hexagonal LiN3·H2O (P63/mcm, No. 193), n-type conduction; r2SCAN+SOC; S at carrier concentration 1e+18 cm⁻³ and T = 300 K: -561 μV K⁻¹; S at carrier concentration 1e+19 cm⁻³ and T = 300 K: -364 μV K⁻¹; S at carrier concentration 1e+20 cm⁻³ and T = 300 K: -180 μV K⁻¹; S at carrier concentration 1e+21 cm⁻³ and T = 300 K: -53 μV K⁻¹
cubic Ba2PtZrO6 (Fm-3m, No. 225), n-type conduction; r2SCAN+SOC; S at carrier concentration 1e+18 cm⁻³ and T = 300 K: -631 μV K⁻¹; S at carrier concentration 1e+19 cm⁻³ and T = 300 K: -432 μV K⁻¹; S at carrier concentration 1e+20 cm⁻³ and T = 300 K: -235 μV K⁻¹; S at carrier concentration 1e+21 cm⁻³ and T = 300 K: -57 μV K⁻¹
orthorhombic Bi2O2S (Pnnm, No. 58), holes in the valence band; HSE06+SOC; S at carrier concentration 1e+18 cm⁻³ and T = 300 K: 584 μV K⁻¹; S at carrier concentration 1e+19 cm⁻³ and T = 300 K: 386 μV K⁻¹; S at carrier concentration 1e+20 cm⁻³ and T = 300 K: 192 μV K⁻¹; S at carrier concentration 1e+21 cm⁻³ and T = 300 K: 99 μV K⁻¹
rhombohedral ScIrF6 (R-3, No. 148), holes in the valence band; HSE06+SOC (remark: The holes are so heavy that they may hop rather than move in bands, which the calculation assumes); S at carrier concentration 1e+18 cm⁻³ and T = 300 K: 750 μV K⁻¹; S at carrier concentration 1e+19 cm⁻³ and T = 300 K: 552 μV K⁻¹; S at carrier concentration 1e+20 cm⁻³ and T = 300 K: 356 μV K⁻¹; S at carrier concentration 1e+21 cm⁻³ and T = 300 K: 176 μV K⁻¹
half-Heusler NbRuSb (F-43m, No. 216), holes in the valence band; HSE06+SOC; S at carrier concentration 1e+18 cm⁻³ and T = 300 K: 610 μV K⁻¹; S at carrier concentration 1e+19 cm⁻³ and T = 300 K: 413 μV K⁻¹; S at carrier concentration 1e+20 cm⁻³ and T = 300 K: 224 μV K⁻¹; S at carrier concentration 1e+21 cm⁻³ and T = 300 K: 75 μV K⁻¹
Bi4TeS5 (C2/m), electrons; HSE06+SOC; S at carrier concentration 1e+18 cm⁻³ and T = 300 K: -383 μV K⁻¹; S at carrier concentration 1e+19 cm⁻³ and T = 300 K: -206 μV K⁻¹; S at carrier concentration 1e+20 cm⁻³ and T = 300 K: -64 μV K⁻¹
trigonal ordered Cd0.5Zn0.5Te (P3m1, No. 156), n-type conduction; r2SCAN+SOC; S at carrier concentration 1e+18 cm⁻³ and T = 300 K: -215 μV K⁻¹; S at carrier concentration 1e+19 cm⁻³ and T = 300 K: -73 μV K⁻¹; S at carrier concentration 1e+20 cm⁻³ and T = 300 K: -24 μV K⁻¹
YBi3V4O16 (C222), holes; HSE06+SOC; S at carrier concentration 1e+18 cm⁻³ and T = 300 K: 640 μV K⁻¹; S at carrier concentration 1e+19 cm⁻³ and T = 300 K: 442 μV K⁻¹; S at carrier concentration 1e+20 cm⁻³ and T = 300 K: 248 μV K⁻¹; S at carrier concentration 1e+21 cm⁻³ and T = 300 K: 71 μV K⁻¹